DFT results

DFT-r2SCAN gives Co17Ni12 (I-43m, No. 217) an average volume per atom of 10.8 Å3/atom.

DFT-r2SCAN gives Y2CSe (R3m, No. 160) an average Bader volume of Y of 14.9 Å^3, an average Bader volume of C of 21.2 Å^3 and an average Bader volume of Se of 30.1 Å^3.

DFT-r2SCAN predicts that MnIrP (Pnma, No. 62) has a modulus of rigidity (G) of 57.6 GPa, a Young modulus of 155 GPa, a Poisson's coefficient ν of 0.35, a mass density of 11.2 g/cm³, an inverse volume compressibility of 161 GPa and a universal anisotropy factor AU of 0.49.

DFT-r2SCAN gives Ca3Ir2Ga4 (C2/m, No. 12) a number of 5d electrons per iridium atom in filled states of 8.2, an occupied Ir 5d band centre relative to EF of -2.43 eV, a number of 4s electrons per gallium atom in filled states of 1.3, an occupied Ga 4s band centre relative to EF of -6.54 eV, a number of 4p electrons per gallium atom in filled states of 2.5 and an occupied Ga 4p band centre relative to EF of -2.85 eV.